DFT results

formula & case & theory & remark & result \\
\hline
Mo(110)-(2×1)-O (0.5 ML, threefold hollow sites) & bis(ethylcyclopentadienyl)ruthenium adsorbed on a full inhibitor layer of aniline (bound by aniline → C6H6N* + ½ H2; 3.9 per nm²), less one molecule per cell,, 1.82 nm² cell, gas at 10 Pa & transition-state theory on r2SCAN+rVV10 & not checked against measurements; with estimated vibrations & log10 of the equilibrium site occupancy (fraction of sites) by the intact molecule at 250 °C, neglecting reactions -7.4 \\
hexagonal-phase La$_{2}$O$_{3}$(0001) hydroxylated to 10.0 OH groups/nm² & HfCl4 adsorbed on a full inhibitor layer of aniline (bound by aniline + OH* → C6H6N* + H2O; 3.3 per nm²), less one molecule per cell,, 1.20 nm² cell, gas at 10 Pa & transition-state theory on optB88-vdW//r2SCAN+rVV10 & not checked against measurements; the slab has a lower form; the surface has many forms, and lower ones may exist; with estimated vibrations & log10 of the equilibrium site occupancy (fraction of sites) by the intact molecule at 250 °C, neglecting reactions 0.0 \\
model Ru native oxide: disordered RuO$_{2}$ overlayer on Ru(0001), 3.8 OH per nm² & reaction O-H* + Mo(NMe2)4 → O-Mo(NMe2)3* + HNMe2 (Mo(NMe2)4 = tetrakis(dimethylamido)molybdenum), 1.57 nm² cell, gas at 10 Pa & transition-state theory on rev-vdW-DF2//r2SCAN+rVV10 & this method missed its lab check on sticking probabilities; a lower path may exist; includes a change of the surface's moments; includes a rearrangement of the surface; its electronic state is in doubt; one patch of a glass that a learned potential made & common logarithm of the net per-site reaction rate in s⁻¹ at 150 °C, competition from other reactions ignored 4.2; common logarithm of the net per-site reaction rate in s⁻¹ at 250 °C, competition from other reactions ignored 4.1; common logarithm of the net per-site reaction rate in s⁻¹ at 350 °C, competition from other reactions ignored 4.1; common logarithm of the net per-site reaction rate in s⁻¹ at 450 °C, competition from other reactions ignored 4.1 \\
amorphous HfO2 with 6.7 OH per nm² & reaction OctPO3H2* → OctPO3H2 at a full inhibitor layer of octylphosphonic acid (bound by OctPO3H2 + OH* → PC8H17O3* + H* + H2O; 5.0 per nm²), 1.19 nm² cell & transition-state theory on rev-vdW-DF2//r2SCAN+rVV10 & r2SCAN+rVV10 missed its lab check on layers' densities and losses; from a constrained structure, not a true saddle; one patch of a glass that a learned potential made; with estimated vibrations & forward Arrhenius activation energy at 250 °C 0.34 eV; log10 of the forward reaction rate constant in s⁻¹, T = 250 °C 10.2 \\